DFT results

Calculations on BaGdThAs3 (P3m1) with r²SCAN+rVV10 yield a density of 7.05 g/cm³, an energy above competing phases of 42 meV/atom and a cohesive energy of 5.28 eV/atom. With r²SCAN+U, we obtain for orthorhombic MnTcO<sub>3</sub> (Pnma) a volume of 10.7 Å³ per atom.